Computed values

YGaGe (P6$_3$/mmc); HSE06; computed band gap 0.00 eV
AgH4C2N3Se2 (P21/c), on the lattice of AgH4C2N3S2; rVV10; mean distance to the nearest neighbour 1.345 Å; mean distance from the Se site to its first shell of neighbours 1.866 Å
AgNaIn$_2$Te$_4$ (I-4), at the lattice parameters of AgCuIn$_2$Te$_4$; r2SCAN0; computed smallest direct gap 2.665 eV
V$_3$Re$_4$Si (Pmmm); PBEsol; formation energy -0.35 eV/atom
Rb$_2$CaZn$_2$S$_4$ (C2/m); r2SCAN; lowest optical phonon at the zone centre (negative if imaginary) 58.61 cm⁻¹
CuGaSeTe (R3m); PET-OMat-S (machine-learned potential); elastic constant C44 19.37 GPa; Poisson's ratio (Hill average) 0.362; longitudinal speed of sound in a polycrystal 3.596 km/s; transverse speed of sound in a polycrystal 1.673 km/s; elastic Debye temperature 189.6 K
Au$_3$In$_2$ (P-3m1); PBEsol; density of states within about 0.2 eV of the Fermi level 0.273 states/eV per atom
carbon dioxide (P4$_2$/mnm), input structure in space group P42/mnm; HSE06+D3 (remark: doubtful: two programs disagree under rVV10); lattice constant a 4.346 Å